Calculations on SrZnPdGe2 (I-4m2) (on the lattice of SrMgPdGe2) with DFT (r2SCAN) yield a mean distance to the nearest neighbour of 2.741 Å and a mean distance from the Zn site to its 4 nearest neighbours of 2.591 Å.

With DFT (PBEsol), we obtain for MgNb2B6 (P6/mmm) a bulk modulus of 254 GPa.

With HSE03, we obtain for Sc$_3$In$_3$GaN$_7$ (R3m, #160) (-1% biaxial strain in the (0001) plane) a calculated band gap of 1.45 eV.

Calculations on Zn2Cd2SeTe3 (Amm2) with DFT (PBEsol) yield a transverse speed of sound in a polycrystal of 1.791 km/s and an elastic Debye temperature of 193.6 K.

Calculations on WMo8 (I4/mmm) (+1.2% biaxial strain in the (100) plane) with BEEF-vdW yield a density of states within about 0.2 eV of the Fermi level of 0.626 states/eV per atom.

Calculations on antiperovskite Sr$_3$SnO with DFT (LDA) yield a volume of 25.5 Å³ per atom.

With r2SCAN+rVV10, we obtain for Mg$_3$Au$_2$Cu (Cmmm, #65) a calculated band gap of 0.00 eV.

Calculations on Co$_2$C (Pnnm, #58) (+2.4% uniaxial strain along [100], other dimensions held) with DFT (PBEsol) (remark: without LO-TO splitting) yield a top optical phonon of 695 cm⁻¹.

With AM05, we obtain for CrSi$_2$ (Fddd, #70) a lowest optical phonon at the zone centre (negative if imaginary) of 185.2 cm⁻¹.

Calculations on In$_2$AlBAs$_4$ (Amm2, #38) (+1.5% biaxial strain in the (001) plane) with MACE-MPA-0+D3(BJ) (machine-learned potential) yield a volume of 23.5 Å³ per atom.

Calculations on MgAg$_2$SiS$_4$ (Pmn2$_1$, #31) with HLE16 yield a hole mass (harmonic mean over directions) of 1.266 m_e.

Calculations on Nb$_3$Rh (Fm-3m, #225) with RPA@PBEsol (remark: doubtful: it includes the strain energy of another functional's geometry) yield an energy of formation of -0.25 eV per atom.